zinc-blende GaAs, substitutional oxygen on the arsenic site complexed with substitutional silicon on the gallium site, charge -1, spin 1/2, about Cs symmetry, nucleus: As with 4 Ga at 2.43 to 2.55 Å, 2.55 Å from the atom with the most spin, mean of 2 alike / r²SCAN on HSE06 geometries (remark: this charge is never the stable one) / ⁷⁵As nuclear quadrupole coupling constant: -30.0 MHz / ∫(ρ↑ − ρ↓) dV over the atom's Voronoi cell: 0.029 electrons